DFT results

baddeleyite-type hafnium oxide, carbon incorporated on the oxygen sublattice neighboring scandium incorporated on the hafnium sublattice (C_O–Sc_Hf), charge +2, spin 1/2, on the O site with 3 Hf at a mean 2.08 Å, about C1 symmetry, nucleus: Sc with 6 O at 2.04 to 2.24 Å and 1 C at 2.65 Å, part of the defect, 2.65 Å from the atom with the most spin / hybrid DFT (HSE06) / Voronoi spin population of the atom 0.002 electrons / integrated d spin density inside the atomic PAW sphere 0.001 electrons